First-principles data

According to HISS, orthorhombic CdSiAsP (space group I2_12_12_1, orthorhombic) (remark: doubtful: it includes the strain energy of another functional's geometry) has a ΔH_mix relative to CdSiP2 (I-42d) and CdSiAs2 (I-42d) of 7.034 meV atom⁻¹.